DFT results

PBEsol on HSE06 geometries predicts that Hf on Al's site next to a vacancy of N in wurtzite AlN [P63mc] (charge 0, spin 1, about Cs symmetry, nucleus: Al with 4 N at 1.89 to 1.93 Å, 4.82 Å from the atom with the most spin) (remark: the isotropic part lacks core polarization) has an isotropic ²⁷Al HFCC of 6.26 MHz and a ²⁷Al anisotropic hyperfine constant b (A∥ = a + 2b) of 0.56 MHz.
r2SCAN+rVV10 gives the band of the C-H stretch of CH bonded to two C (one mode per cell) at the reacting site before the step C5H5* + H* → CpH (earlier: CpH dissociates at a bond to H) on adsorbate-free Ru(0001) (simulation cell of 1.0 nm²) (remark: such values missed their lab check in r2SCAN+rVV10) a harmonic vibrational frequency of 3032 cm-1, an anharmonic frequency (Morse estimate) of 2894 cm-1 and a harmonic wavenumber ν̃ of the deuterated analogue (D instead of H) of 2240 cm-1.